* InGaZnO4 (amorphous, 6.9 surface OH per nm²), surface O atom (bonded to 2 H and 2 Zn; donating an H bond to F, donating an H bond to O; 0.1 Å below the adsorbate-free surface's top heavy atom) beside reacted MoF6 (turned into F6MoO (with O from the slab, on In and Zn)), adsorption density 0.86 nm⁻²: r2SCAN on r2SCAN+rVV10 geometries (remark: one small patch, and a learned potential made the glass; the surface is metastable, as it has a lower form; other products may be lower) O Bader charge (ground state) -1.36 e, net Bader charge of the core-ionized oxygen atom, core-hole charge included -0.91 e